DFT results

When phosphorus trapped by the tantalum vacancy in tantalum(III) nitride (P-62m) (lowest in energy of the symmetry-distinct Ta sites) is calculated with r2SCAN+rVV10 on rescaled r2SCAN geometries (remark: not checked against measurements; the small cell strains the interstitial, raising its energy; includes the vacancy's move to another kind of site), the common logarithm of the vacancy content per matrix atom that puts half of the P in P–vacancy complexes at 100 °C is -52.4, the common logarithm of the vacancy content per matrix atom that puts half of the P in P–vacancy complexes at 400 °C is -29.1 and the common logarithm of the vacancy content per matrix atom that puts half of the P in P–vacancy complexes at 800 °C is -18.2.

When one P atom captured by the V monovacancy in vanadium disilicide (P6222) is calculated with r2SCAN meta-GGA (remark: not checked against measurements), the common logarithm of the vacancy content per matrix atom that puts half of the P in P–vacancy complexes at 100 °C is -40.5, the common logarithm of the vacancy content per matrix atom that puts half of the P in P–vacancy complexes at 400 °C is -22.9 and the common logarithm of the vacancy content per matrix atom that puts half of the P in P–vacancy complexes at 800 °C is -14.8.